compound & space group & system & functional & E_bind (energy released on pairing) for F_O^• + V_O^•• ⇌ (F_O–V_O)^••• [eV] & E_bind (energy released on pairing) for F_O^• + V_O^• ⇌ (F_O–V_O)^•• [eV] & E_bind (energy released on pairing) for F_O^• + V_O^• + e⁻ ⇌ (F_O–V_O)^• [eV] \\
\hline
bixbyite In2O3 & Ia-3 & F-vacancy pair (F_O–V_O) & HSE06 & -0.66 & -0.30 & 0.04 \\